{"compound": "periodic (001) heterostructure of rutile-structured TiO2 and HfO2", "system": "1 and 1 cation planes in turn, stress-free, space group Cmm2, the ideal rutile cell's axes a ≤ b", "method": "r²SCAN+rVV10", "remark": "not checked against measurements; from finite fields, so perhaps 2-3% low", "optical permittivity along a": 4.96, "optical permittivity along b": 4.96, "optical permittivity along c": 5.37}
{"compound": "CdSnO3 in its perovskite form", "system": "stress-free, space group Pnma, pseudocubic axes a ≤ b ≤ c", "method": "PBEsol", "remark": "the same calculation in PBEsol on the r2SCAN+rVV10 structure missed its lab check; the gap is narrow, which makes responses unsure", "optical permittivity along a": 5.32, "optical permittivity along b": 5.32, "optical permittivity along c": 5.29}
{"compound": "rutile cell of 8 TiO2 formula units in which silicon replaces 1 of the titanium atoms", "system": "(001) film at -2% biaxial strain, space group C2/m, the ideal rutile cell's axes a ≤ b", "method": "LDA", "remark": "the same calculation in PBEsol on the r2SCAN+rVV10 structure missed its lab check", "optical permittivity along a": 6.99, "optical permittivity along b": 6.99, "optical permittivity along c": 8.02}
{"compound": "8-formula-unit anatase TiO2 cell containing 2 Zn_Ti and 2 oxygen vacancies (V_O)", "system": "lowest arrangement found, stress-free, space group P21, the ideal anatase cell's axes a ≤ b", "method": "PBEsol on r²SCAN+rVV10 geometries", "remark": "this method missed its lab check; the anatase cell is probably only metastable; the anatase cell is partly reconstructed", "optical permittivity along a": 5.38, "optical permittivity along b": 5.23, "optical permittivity along c": 5.34}
{"compound": "rutile-structured SnO2", "system": "stress-free, space group P42/mnm, the ideal rutile cell's axes a ≤ b", "method": "LDA", "remark": "the same calculation in PBEsol on the r2SCAN+rVV10 structure missed its lab check", "optical permittivity along a": 4.39, "optical permittivity along b": 4.39, "optical permittivity along c": 4.74}
{"compound": "perovskite CaTiO3 with 1 Ti vacancy and 2 O vacancies in 8 formula units", "system": "lowest arrangement found, stress-free, space group P1, pseudocubic axes a ≤ b ≤ c", "method": "LDA", "remark": "the same calculation in PBEsol on the r2SCAN+rVV10 structure missed its lab check", "optical permittivity along a": 5.38, "optical permittivity along b": 5.44, "optical permittivity along c": 5.40}
{"compound": "anatase TiO2 with 2 Te for Ti in 8 formula units", "system": "one quasi-random cell, stress-free, space group P-1, the ideal anatase cell's axes a ≤ b", "method": "LDA", "remark": "the same calculation in PBEsol on the r2SCAN+rVV10 structure missed its lab check", "optical permittivity along a": 5.63, "optical permittivity along b": 6.37, "optical permittivity along c": 6.30}
{"compound": "BaZrO3 in its perovskite form", "system": "(111) film at +2% biaxial strain, space group R-3c, pseudocubic axes a ≤ b ≤ c", "method": "PBEsol", "remark": "the same calculation in PBEsol on the r2SCAN+rVV10 structure missed its lab check", "optical permittivity along a": 4.95, "optical permittivity along b": 4.95, "optical permittivity along c": 4.96}
{"compound": "perovskite-phase SrTiO3 with 2 sodium substituted for strontium and 1 oxygen vacancy for every 4 formula units", "system": "lowest arrangement found, stress-free, space group Cm, pseudocubic axes a ≤ b ≤ c", "method": "PBEsol", "remark": "the same calculation in PBEsol on the r2SCAN+rVV10 structure missed its lab check", "optical permittivity along a": 5.30, "optical permittivity along b": 4.87, "optical permittivity along c": 4.62}
{"compound": "SrSnO3 in its perovskite form", "system": "(001) film at +2% biaxial strain, space group Pnma, pseudocubic axes a ≤ b", "method": "PBEsol on r²SCAN+rVV10 geometries", "remark": "this method missed its lab check", "optical permittivity along a": 4.59, "optical permittivity along b": 4.59, "optical permittivity along c": 4.50}
{"compound": "anatase TiO2 with 2 Sn for Ti in 8 formula units", "system": "one quasi-random cell, stress-free, space group C2/m, the ideal anatase cell's axes a ≤ b", "method": "PBEsol", "remark": "the same calculation in PBEsol on the r2SCAN+rVV10 structure missed its lab check", "optical permittivity along a": 6.00, "optical permittivity along b": 5.81, "optical permittivity along c": 5.62}
{"compound": "8-formula-unit anatase TiO2 cell containing 1 substitutional Y_Ti and 1 interstitial H_i", "system": "lowest arrangement found, stress-free, space group P1, the ideal anatase cell's axes a ≤ b", "method": "LDA", "remark": "the same calculation in PBEsol on the r2SCAN+rVV10 structure missed its lab check", "optical permittivity along a": 5.94, "optical permittivity along b": 6.31, "optical permittivity along c": 5.67}